First-principles data

According to GLLB-SC, SnSr$_{2}$S$_{4}$ (space group #40) (+2% uniaxial deformation along [100]) has a hole conductivity effective mass (directional harmonic mean) of 1.461 mₑ. According to PBE, Li$_{2}$GeTeO$_{6}$ (space group #146) (ε$_{biax}$ = -0.5% in the (11-20) plane) (remark: doubtful) has a hole conductivity effective mass (directional harmonic mean) of 2.086 mₑ. At the AM05 level, GaAl3N4 (space group C2/m) shows a hole conductivity effective mass (directional harmonic mean) of 0.650 mₑ. According to vdW-DF-cx, WSTe (space group #160) (at a pressure of 4 GPa) has a hole conductivity effective mass (directional harmonic mean) of 0.702 mₑ. At the PBE level, ordered Si$_{0.5}$Sn$_{0.5}$ (space group #160) shows a hole conductivity effective mass (directional harmonic mean) of 0.068 mₑ. At the PBEsol level, Cd3ZnTe2Se2 (space group Amm2) (-2.4% uniaxial strain along [001]) shows a hole conductivity effective mass (directional harmonic mean) of 0.152 mₑ, an E$_{strain}$ of 1.529 meV/atom and a σ$_{uniaxial}$ (tensile > 0) of -0.623 GPa. According to PBEsol, Y2In3N5 (space group I4/mmm) has a hole conductivity effective mass (directional harmonic mean) of 0.620 mₑ. According to PBE, GaIn$_{2}$P$_{3}$ (space group #44) (-0.8% uniaxial deformation along [010]) has a hole conductivity effective mass (directional harmonic mean) of 0.165 mₑ. At the PBEsol level, rock-salt CaO shows a hole conductivity effective mass (directional harmonic mean) of 0.835 mₑ. At the AM05 level, SnGeSi$_{2}$O$_{8}$ (space group #47) shows a hole conductivity effective mass (directional harmonic mean) of 1.356 mₑ. According to LDA, Ga$_{2}$Sc$_{2}$YN$_{5}$ (space group #160) has a hole conductivity effective mass (directional harmonic mean) of 0.665 mₑ. At the AM05 level, ordered TlCl$_{0.5}$Br$_{0.5}$ (space group #99) (in the unit cell of Cs$_{2}$ClBr) (remark: doubtful) shows a hole conductivity effective mass (directional harmonic mean) of 2.196 mₑ.